Simulation summary

| crystal | case | method | remark | frequency of the soft mode polarized along a [cm^-1] | polar soft-mode frequency ωSM along b [cm^-1] | soft-mode frequency ωs in the c direction [cm^-1] | soft-mode share of the a-axis lattice permittivity | relative contribution of the soft mode to the lattice dielectric constant along b | relative contribution of the soft mode to the lattice dielectric constant along c |
|---|---|---|---|---|---|---|---|---|---|
| rutile TiO2 with 1 Lu for Ti and 1 Ta for Ti in 16 formula units | lowest arrangement found, stress-free, space group Cm, the ideal rutile cell's axes a ≤ b | LDA | the same calculation in r2SCAN+rVV10 missed its lab check; the rutile cell can't hold a distortion that may lower it; functionals disagree on how polar it is; the cell is polar, so this may be a frozen ferroelectric's response; undoped rutile TiO2 comes out much too soft | 42 | 42 | 39 | 0.24 | 0.24 | 0.84 |
| superlattice of alternating (111) layers of rock-salt MgO and BeO | cation planes per layer: 4/2, stress: 0, space group: P21/m, axes: pseudocubic, a ≤ b ≤ c | PBEsol | the same calculation in r2SCAN+rVV10 missed its lab check | 428 | 428 | 332 | 0.16 | 0.16 | 0.35 |
| perovskite SrZrO3 with 1 Zn for Zr and 1 O vacancy in 8 formula units | lowest arrangement found, stress-free, space group P1, pseudocubic axes a ≤ b ≤ c | PBEsol | the same calculation in r2SCAN+rVV10 missed its lab check; the cell is polar, so this may be a frozen ferroelectric's response | 124 | 207 | 207 | 0.06 | 0.23 | 0.13 |